hexagonal Sn<sub>2</sub>Ga<sub>3</sub>CuY<sub>3</sub> (P-62m, no. 189) | r2SCAN | number of 4d electrons per yttrium atom in filled states 2.2 | mean energy of the filled yttrium 4d states measured from the Fermi level -2.42 eV | number of 3d electrons per copper atom in filled states 9.7 | mean energy of the filled copper 3d states measured from the Fermi level -3.66 eV | number of 4s electrons per gallium atom in filled states 1.2 | mean energy of the filled gallium 4s states measured from the Fermi level -6.41 eV
rhombohedral NiBiO<sub>3</sub> (R3, no. 146) | r2SCAN+U | number of 6s electrons per bismuth atom in filled states 1.5 | barycentre of the filled part of the Bi 6s band referenced to the valence band edge E<sub>v</sub> -9.05 eV | number of 6p electrons per bismuth atom in filled states 1.2 | barycentre of the filled part of the Bi 6p band referenced to the valence band edge E<sub>v</sub> -4.68 eV | number of 3d electrons per nickel atom in filled states 8.2 | barycentre of the filled part of the Ni 3d band referenced to the valence band edge E<sub>v</sub> -3.19 eV